Calculated properties

Within r2SCAN+rVV10 on rescaled rev-vdW-DF2 geometries, substitutional Ni at the Cu site 3.5 Å below the Al-terminated θ-CuAl2(001) surface (remark: the same calculation in rev-vdW-DF2 missed its lab check on pure metals) is found to have a substitutional formation energy referenced to ferromagnetic solid Ni and to solid Cu of -1.02 eV. Ag substituting for one Ti atom at a depth of 1.8 Å in Si-terminated C54 TiSi2(111) (silver atom shifts off its nominal site on relaxing, crystal axes a < b < c) was studied in BEEF-vdW on rescaled rev-vdW-DF2 geometries (remark: the same calculation in rev-vdW-DF2 missed its lab check on pure metals; the clean surface is partly reconstructed), where its Ag-for-Ti substitution energy vs. solid silver and titanium equals 2.44 eV and its ΔE_seg (this site minus the equivalent site at 4.7 Å depth) equals -1.17 eV. Within BEEF-vdW on rescaled rev-vdW-DF2 geometries, N in place of one Si atom 5.6 Å below the Si-terminated ZrSi2(021) surface (axes c < a < b) (remark: the same calculation in rev-vdW-DF2 missed its lab check on pure metals) is found to have an E_form(N_Si) with respect to NH3(g) − 3/2 H2(g) and solid Si of 2.43 eV. Within r2SCAN+rVV10 on rescaled rev-vdW-DF2 geometries, Cu in place of one Si atom 4.5 Å below the Si-terminated IrSi(011) surface (axes b < a < c) (remark: the same calculation in rev-vdW-DF2 missed its lab check on pure metals) is found to have a Cu-for-Si substitution energy vs. solid copper and silicon of 2.73 eV. Si substituting for one Al atom at a depth of 2.9 Å in Al-terminated NiAl(100) was studied in r2SCAN+rVV10 on rescaled rev-vdW-DF2 geometries (remark: the same calculation in rev-vdW-DF2 missed its lab check on pure metals; the clean slab may be magnetic), where its Si-for-Al substitution energy vs. solid silicon and aluminum equals 0.52 eV. Within RPBE on rescaled rev-vdW-DF2 geometries, substitutional Ru at a top-layer Al site of the Al/Co-terminated CoAl(110) surface (remark: the same calculation in rev-vdW-DF2 missed its lab check on pure metals; magnetic, but relaxed without spin) is found to have a Ru-for-Al substitution energy vs. solid ruthenium and aluminum of 1.97 eV. Si in place of one Al atom in the top plane of the Al-terminated RuAl(100) surface was studied in RPBE on rescaled rev-vdW-DF2 geometries (remark: the same calculation in rev-vdW-DF2 missed its lab check on pure metals), where its Si-for-Al substitution energy vs. solid silicon and aluminum equals 0.05 eV and its ΔE_seg (this site minus the equivalent site at 5.8 Å depth) equals 0.41 eV. Within BEEF-vdW on rescaled rev-vdW-DF2 geometries, Cl substituting for one Si atom in the outermost atomic layer of Si-terminated TaSi2(10-12) (optimized geometry has Cl off its nominal site) (remark: the same calculation in rev-vdW-DF2 missed its lab check on pure metals) is found to have a substitution energy of Cl for Si (Cl referenced to gas-phase HCl minus ½ H2, Si to solid Si) of -0.72 eV and a ΔE_seg (this site minus the equivalent site at 4.2 Å depth) of -4.35 eV. I_Si in RhSi(011) (MnP type, Si termination, depth 2.6 Å) (c > a > b cell setting) was studied in BEEF-vdW on rescaled rev-vdW-DF2 geometries (remark: the same calculation in rev-vdW-DF2 missed its lab check on pure metals), where its substitution energy of I for Si (I referenced to gas-phase HI minus ½ H2, Si to solid Si) equals 3.57 eV. Within RPBE on rescaled rev-vdW-DF2 geometries, substitutional W at a site 3.9 Å below the Pd(100) surface (remark: the same calculation in rev-vdW-DF2 missed its lab check on pure metals) is found to have a W-for-Pd substitution energy vs. solid tungsten and palladium of -1.33 eV. Ag substituting for one Ti atom at a depth of 1.3 Å in Al-terminated γ-TiAl(110) (indices given with respect to the four-atom unit cell) was studied in r2SCAN+rVV10 on rescaled rev-vdW-DF2 geometries (remark: the same calculation in rev-vdW-DF2 missed its lab check on pure metals; the slab may have a lower magnetic state), where its Ag-for-Ti substitution energy vs. solid silver and titanium equals 0.81 eV and its ΔE_seg (this site minus the equivalent site at 4.2 Å depth) equals -0.15 eV. Within BEEF-vdW on rescaled rev-vdW-DF2 geometries, B in place of one Sc atom 2.6 Å below the Sc-terminated ScSi(010) surface (axes c < a < b, B relaxes off the site) (remark: the same calculation in rev-vdW-DF2 missed its lab check on pure metals; metastable, as a structure with a displaced host atom lies over 1 eV lower) is found to have an E_form(B_Sc) with respect to BH3(g) − 3/2 H2(g) and solid Sc of 3.33 eV.